DFT results

According to HSE, the (11-20) rhombohedral AuCuSn2 surface (space group R-3) (3.7 Å film) has a vacuum work function of 4.45 eV.

According to HSE, a nanosheet of RuTlOCl4 has a vacuum work function of 7.06 eV.

According to vdW-DF-C09, the (010) monoclinic La2Ni2Ga surface (space group C2/c) (5.5 Å film) has a vacuum work function of 1.87 eV.

At the r²SCAN level, the (001) surface of Mo5Al3 (space group I4/mcm) (6.6 Å film) shows a vacuum work function of 4.69 eV.